Simulation summary

1. monoclinic hafnium oxide (P2_1/c), Nb_Hf–V_O complex, charge 0, spin 1/2, on the O site with 4 Hf at a mean 2.20 Å, about C1 symmetry, nucleus: Hf with 7 O at 2.04 to 2.26 Å, 3.32 Å from the atom with the most spin: hybrid DFT (HSE06) (remark: hardly checked against measurements for such a metal; the isotropic part lacks core polarization) principal component of A(¹⁷⁷Hf) with the smallest absolute value 6.76 MHz, hafnium-177 hyperfine interaction tensor eigenvalue with the middle absolute value 7.22 MHz, ¹⁷⁷Hf HFC principal value Aii (greatest in magnitude) 7.83 MHz